DFT results

With HSE06 hybrid DFT, we obtain for GeH [P-3m1] a theoretical band gap of 1.75 eV.